Calculated properties

- reaction Al(CH3CH(CH2)CH3)(dmap)* → Al(dmap)* + CH3CH(CH2)CH3* on Al-terminated θ-CuAl2(001), dmap: 1-dimethylamino-2-propoxide: optB88-vdW//rev-vdW-DF2 (remark: this method puts whole depositions too far uphill) energy of reaction with all species adsorbed separately 0.39 eV
- a-HfO2 slab with 6.7 surface OH per nm², reaction Hf(MeCp)2Me2 → Hf(MeCp)2Me* + Me* (Hf(MeCp)2Me2 = dimethylbis(methylcyclopentadienyl)hafnium), 1.19 nm² of surface per supercell: ωB97M-V//r2SCAN+rVV10 (remark: not checked against measurements; one patch of a glass that a learned potential made; other bonds change too) adsorbed-product state energy with respect to the isolated reactants (with annealing of the surface) -1.25 eV
- the reaction Ru(cyclo[C(CH(CH2)(CH3))CHCHC(CH3)CHCH])(chd)* → Ru(chd)* + cyclo[C(CH(CH2)(CH3))CHCHC(CH3)CHCH]* on Ru(10-15), chd: 1,3-cyclohexadiene: rev-vdW-DF2 (remark: this method puts whole depositions too far uphill) energy of reaction with all species adsorbed separately -1.06 eV
- C2H2(ads) → CHC(ads) + H(ads) on TiN(100) with mixed N/Ti termination: rev-vdW-DF2 (remark: not checked against measurements) energy of reaction with all species adsorbed separately 0.50 eV
- CHC(O)CC(C)O* + O* → CC(O)CC(C)O* + OH* on Mo(321): optB88-vdW//rev-vdW-DF2 (remark: not checked against measurements) energy of reaction with all species adsorbed separately 0.86 eV
- clean Co(0001), reaction [C4H7O]* + HfCl4 → Cl* + [C4H7O]HfCl3* at a full inhibitor layer of butanal (bound by butanal → C4H7O* + ½ H2; 6.1 per nm²), less one molecule per cell,, 1.47 nm² of surface per supercell: r2SCAN+rVV10 (remark: not checked against measurements; the reference layer relaxed to a lower form) reaction energy to the adsorbed products, relative to the separated reactants -1.18 eV
- the reaction Rh(EtCp)(CO)2* → Rh(CO)2* + (EtCp)* on Rh(111): optB88-vdW//rev-vdW-DF2 (remark: this method puts whole depositions too far uphill) energy of reaction with all species adsorbed separately -0.57 eV
- a-Al2O3 slab with 7.2 surface OH per nm², reaction O-H* + MoO2Cl2 → O-MoO2Cl* + HCl at a full inhibitor layer of trichloro(propyl)silane (bound by Si(nPr)Cl3 + H* → SiC3H7Cl2* + HCl; 2.7 per nm²), 1.11 nm² of surface per supercell: HSE06-D3(BJ)//r2SCAN+rVV10 (remark: not checked against measurements; one patch of a glass that a learned potential made; the separated products may be too high; the slab has a lower form) energy of the separated products relative to the separated reactants 0.23 eV
- the reaction CH2CCHCH* + O* → CH2CCHC* + OH* on Ir(111): rev-vdW-DF2 (remark: not checked against measurements) energy of reaction with all species adsorbed separately 0.25 eV
- splitting of chemisorbed CH3C(CH3)N into adsorbed CH3C(CH2)N and a hydrogen adatom on Si-terminated NiSi2(111): r2SCAN+rVV10//rev-vdW-DF2 (remark: not checked against measurements) energy of reaction with all species adsorbed separately -0.15 eV
- amorphous TiO2, reaction Ti-O + NH3 → Ti-NH2 + H-O of one molecule with one Ti-O bond, at one 1.92 Å bond picked for a low transition state, with the attacked Ti bonded to 5 O, and the leaving O to 3 Ti at angles of 105° and 114° to the bond: rev-vdW-DF2 on r2SCAN+rVV10 geometries (remark: the same calculation in r2SCAN+rVV10 missed its lab check on reaction energies; a learned potential made the glass; other bonds change too; the search is unsure in glasses with a metal; the attacked bond doesn't fully break) overall reaction energy from the free gas molecule and guest-free glass to the product (negative if downhill) 0.26 eV
- a-SiCN:H with 39 at.% H (modeled as Si36N22C28H54), reaction Si-H + HCl → Si-Cl + H2 of one molecule with one Si-H bond, at one 1.5 Å bond picked for a low product, with the attacked Si bonded to 1 H, 1 N and 2 C, and the leaving H to 1 Si: r2SCAN+rVV10 (remark: this method missed its lab check on reaction energies; the glass is a bond-switching model) reaction energy (relative to the gas-phase molecule and pristine glass, by-product in the gas phase, negative if exothermic) -1.23 eV
- reaction Al(C2H5)2(MeCp)* → Al(C2H5)2* + (MeCp)* on Al/Sc-terminated Al3Sc(111): RPBE//rev-vdW-DF2 (remark: this method puts whole depositions too far uphill) energy of reaction with all species adsorbed separately -1.11 eV
- NH2/NH-terminated amorphous Si3N4 (4.3 NH2/nm², 4.3 NH/nm²), reaction N-H* + MoO2Cl2 → N-MoO2Cl* + HCl at a full inhibitor layer of butyltrihydroxysilane (bound by Si(nBu)(OH)3 + NH2* → SiC4H11O3* + NH3; 3.4 per nm²), 1.16 nm² of surface per supercell: ωB97M-V//r2SCAN+rVV10 (remark: not checked against measurements; its edge-sharing tetrahedra may be unusually reactive; one patch of a glass that a learned potential made; other bonds change too; the separated products may be too high; the slab has a lower form) energy of the separated products relative to the separated reactants 1.46 eV
- the reaction Al(N(CH3)2)2I* → Al(N(CH3)2)I* + N(CH3)2* on Al-terminated Al3Ta(110): optB88-vdW//rev-vdW-DF2 (remark: this method puts whole depositions too far uphill) energy of reaction with all species adsorbed separately 0.36 eV
- bare ZrN(100), etch step HCl(g) → Cl (on 1 Zr) + H (on 1 N) (HCl splitting its H-Cl bond, starting over Zr and N), 1.36 nm² cell: RPBE//r2SCAN+rVV10 (remark: not checked against measurements) energy change from the separated reactants to the product -1.29 eV
- H-terminated Si(001)-(2×1) with a single As atom as the dimer partner of the first atom, reaction H* + H* → H2(g) (recombinative desorption) at neighbouring atoms of two dimers in one row (Si-H and Si-H), hydrogen-free arsenic atom, 2.36 nm² lateral cell: RPBE//r2SCAN+rVV10 (remark: not checked against measurements) energy of reaction to the separated products 2.10 eV, ΔE_rxn (adsorbed products, before desorption) 2.13 eV, desorption energy of the gaseous product -0.03 eV
- amorphous SiO2 with 4.1 OH per nm², reaction [C2H2N3]* + Mo(CO)6 → [C2H2N3]Mo(CO)5* + CO at a full inhibitor layer of 1,2,4-triazole (bound by triazole + OH* → C2H2N3* + H2O; 3.4 per nm²), less one molecule per cell,, 1.45 nm² cell: r2SCAN+rVV10 (remark: not checked against measurements; one patch of a glass that a learned potential made; the slab has a lower form) reaction energy to the adsorbed products, relative to the separated reactants -0.07 eV, energy of the separated products relative to the separated reactants 0.25 eV
- otherwise clean Si(001)-2×1, with one P atom just under the site, reaction H* + H* → H2(g) (recombinative desorption) at the two atoms of one dimer (Si-H and Si-H), 2.36 nm² cell: r2SCAN+rVV10 (remark: not checked against measurements) energy of reaction to the separated products 2.15 eV, ΔE_rxn (adsorbed products, before desorption) 2.08 eV, desorption energy of the gaseous product 0.07 eV
- otherwise hydrogen-terminated Si(001) 2x1 surface, reaction BH2* + H* → BH* + H2(g) (elimination from an adsorbed fragment; the group's H leaves with the other site's H) at neighbouring atoms of two dimers in one row (Ge-BH2 and Ge-H), slab model with a 2.36 nm² lateral cell: RPBE//r2SCAN+rVV10 (remark: not checked against measurements; the surface rearranged as it relaxed) best-site reaction energy, products separated 0.53 eV
- reaction C6H6* → cyclo[CCHCHCHCHCH]* + H* on Si-terminated Mo3Si(110): rev-vdW-DF2 (remark: not checked against measurements) energy of reaction with all species adsorbed separately 0.20 eV
- bare W(110), reaction Ta(NtBu)(NMe2)3 → Ta(NMe2)3* + NtBu* (Ta(NtBu)(NMe2)3 = (tert-butylimido)tris(dimethylamido)tantalum), 1.13 nm² cell: RPBE//r2SCAN+rVV10 (remark: not checked against measurements) adsorbed-product state energy with respect to the isolated reactants (with annealing of the surface) -1.30 eV
- surface step cyclo[C(CHCH2)CHCHCHCH]* → cyclo[C(CCH2)CHCHCHCH]* + H* on the Ru/Si-terminated CsCl-type RuSi(110) surface: rev-vdW-DF2 (remark: not checked against measurements) energy of reaction with all species adsorbed separately 0.42 eV
- a-Ta2O5 slab with 4.7 surface OH per nm², reaction [C2H3O2]* + MoCl5 → Cl* + [C2H3O2]MoCl4* at a full inhibitor layer of acetic acid (bound by AcOH + OH* → C2H3O2* + H2O; 3.9 per nm²), 1.27 nm² of surface per supercell: optB88-vdW//r2SCAN+rVV10 (remark: not checked against measurements; in the adsorbed product the ligand only bridges to the surface; one patch of a glass that a learned potential made; other bonds change too; the slab has a lower form) reaction energy to the adsorbed products, relative to the separated reactants -1.65 eV